* magnesium cadmium zinc oxide MgCdZn$_4$O$_6$, film with its surfaces parallel to the (100) planes, about 13 Å thick ({001} on the underlying tetragonal axes): TASK ionization potential 5.2 eV
* BeGeN2 (I-42d), (110) surface, 4.4 Å film: LDA ionization potential 5.7 eV